First-principles data

[DFT-PBEsol] silver tetracyanoborate (AgBC₄N₄) (P4̄3m), Y(Ag) defect, 1-in-4 replacement: net spin moment of the cell = 2 μB, largest spin moment on one atom = 0.286 μB
[DFT-PBEsol] caesium chromium triiodide (CsCrI₃) (Pbcn), Cl(I) defect (site 1 of 2), 1-in-24 replacement: net spin moment of the cell = 32 μB, largest spin moment on one atom = 3.749 μB
[SCAN+rVV10] SrCa₂As₂ (P3̄m1), Bi(Ca) defect, 1-in-12 replacement (remark: doubtful: the moment doesn't fit the electron count, so bands are partly filled on this k-mesh): net spin moment of the cell = 0.779 μB, largest spin moment on one atom = 0.109 μB
[DFT-PBEsol] Ti3Ni13 (P-6m2), V substituting for Ti (site 1 of 2), 11.1% V (remark: doubtful): net spin moment of the cell = 5.754 μB
[AM05] HfTiGe2O8 (Imm2), neutral Ge vacancy (site 1 of 2), 24-atom cell (remark: doubtful: the moment doesn't fit the electron count, so bands are partly filled on this k-mesh): net spin moment of the cell = 3.877 μB, largest spin moment on one atom = 0.583 μB
[r2SCAN+rVV10] ScInMn₂O₆ (R3), Ge(In) defect, 1-in-4 replacement: net spin moment of the cell = 33 μB, largest spin moment on one atom = 4.154 μB
[DFT-HSE06] NbCrPt₆ (P4/mmm), v(Nb)⁰ defect, 32-atom host supercell (remark: doubtful): net spin moment of the cell = 14.33 μB
[DFT-r2SCAN] Cd₄Se₃Te (Pc), Bi(Te) defect, 1-in-4 replacement: net spin moment of the cell = 1 μB, largest spin moment on one atom = 0.297 μB
[r2SCAN+D3(BJ)] WMo3S3Se5 (Pm), Sb substituting for Se (site 4 of 5), 1 in 10 (remark: doubtful: the moment doesn't fit the electron count, so bands are partly filled on this k-mesh): net spin moment of the cell = 0.654 μB, largest spin moment on one atom = 0.152 μB
[vdW-DF-cx] InGaAlP3 (Pm), Pb substituting for Ga (site 1 of 2), 1 in 4 (remark: doubtful): net spin moment of the cell = 0.237 μB, largest spin moment on one atom = 0.048 μB
[r2SCAN+rVV10] ilmenite nickel titanium trioxide, Te(Ti) defect, 1-in-8 replacement (remark: not the ground state): net spin moment of the cell = 16 μB, largest spin moment on one atom = 1.654 μB
[DFT-r2SCAN] Na₂In₂SiS₆ (Cc), Sb(S) defect (site 1 of 6), 1-in-24 replacement: net spin moment of the cell = 1 μB, largest spin moment on one atom = 0.429 μB
[DFT-r2SCAN] potassium metaniobate (KNbO₃) (Pm), Zn(Nb) defect, 1-in-8 replacement (remark: doubtful): net spin moment of the cell = 3 μB, largest spin moment on one atom = 0.380 μB
[DFT (LDA)] PtBr₂I₂ (C2/m), S(Br) defect, 1-in-10 replacement: net spin moment of the cell = 1.077 μB, largest spin moment on one atom = 0.466 μB
[DFT-r2SCAN] Ba₃Ga₃Si₂TaO₁₄ (P321), Zn(Ga) defect, 1-in-6 replacement: net spin moment of the cell = 1 μB, largest spin moment on one atom = 0.284 μB
[DFT-r2SCAN] tiemannite (mercury(II) selenide), Sn(Se) defect, Sn doping level: 25% (remark: doubtful: the moment doesn't fit the electron count, so bands are partly filled on this k-mesh): net spin moment of the cell = 1.325 μB, largest spin moment on one atom = 0.256 μB
[EV93] WMo₃S₈ (P6̄m2), v(Mo)⁰ defect (site 2 of 2), 48-atom host supercell (remark: doubtful: the moment doesn't fit the electron count, so bands are partly filled on this k-mesh): net spin moment of the cell = 1.773 μB, largest spin moment on one atom = 0.280 μB
[DD-r2SCANH] Tl2MnSnCl6 (R-3), Ga substituting for Mn, 1 in 4 (remark: not the ground state): net spin moment of the cell = 16 μB, largest spin moment on one atom = 4.578 μB
[PBEsol+SOC] Ba2UMnO6 (Fm-3m), Ta substituting for U, 1 in 4 (remark: doubtful: the moment doesn't fit the electron count, so bands are partly filled on this k-mesh): net spin moment of the cell = 18.43 μB, largest spin moment on one atom = 4.158 μB, largest orbital moment on one atom, in size = 0.611 μB
[BLYP] alpha-tellurium(IV) oxide, Br(O) defect, 1-in-16 replacement: net spin moment of the cell = 1 μB, largest spin moment on one atom = 0.369 μB
[PBE0] cubic SrTiO3 (Pm-3m), Y substituting for Ti, 1 in 8 (remark: doubtful): net spin moment of the cell = 0.500 μB, largest spin moment on one atom = 0.046 μB
[BEEF-vdW] tribarium silicate (Ba₃SiO₅) (I4/mcm), Lu(Ba) defect (8-fold site), 1-in-12 replacement: net spin moment of the cell = 1.002 μB, largest spin moment on one atom = 0.260 μB
[DFT-PBEsol] Li₂CrCl₄ (C2/c), Oᵢ⁰ defect, 28-atom host supercell (remark: not the ground state): net spin moment of the cell = 14 μB, largest spin moment on one atom = 3.434 μB
[DFT (LDA)] ZrI2, neutral I vacancy (site 2 of 2) in a sheet, 36-atom cell (remark: doubtful: the moment doesn't fit the electron count, so bands are partly filled on this k-mesh): net spin moment of the cell = 0.869 μB, largest spin moment on one atom = 0.219 μB
[DFT-PBEsol] CaMnCl₄, Ga(Mn) defect in a sheet, 1-in-6 replacement: net spin moment of the cell = 24 μB, largest spin moment on one atom = 4.459 μB
[DFT (LDA)] Ti₄RhCo (P4/mmm), v(Rh)⁰ defect, 24-atom host supercell (remark: doubtful): net spin moment of the cell = 0.000 μB
[DFT-r2SCAN] Pd₉Au₂Ag (P4/mmm), Ni(Au) defect, 1-in-4 replacement (remark: doubtful): net spin moment of the cell = 4.444 μB
[TM] Na₂SiTeO₆ (R3), v(Te)⁰ defect, 40-atom host supercell: net spin moment of the cell = 6 μB, largest spin moment on one atom = 0.675 μB
[DFT-r2SCAN] delafossite YCuO2 (R-3m), Si substituting for O, 6.25% Si: net spin moment of the cell = 2 μB, largest spin moment on one atom = 0.340 μB
[DFT-HSE06] Mg₂CdZnTe₄ (I4̄2m), Sb(Cd) defect, 1-in-4 replacement (remark: doubtful): net spin moment of the cell = 0.500 μB, largest spin moment on one atom = 0.212 μB
[DFT (LDA)] In₃GaTeSe₃ (Pmn2₁), Ga(Se)⁰ defect (site 3 of 3), 32-atom host supercell (remark: doubtful: the moment doesn't fit the electron count, so bands are partly filled on this k-mesh): net spin moment of the cell = 0.675 μB, largest spin moment on one atom = 0.212 μB
[mTASK] Ag₂VAsO₆ (P1̄), Pb(Ag) defect (3-fold site), 1-in-8 replacement: net spin moment of the cell = 1 μB, largest spin moment on one atom = 0.522 μB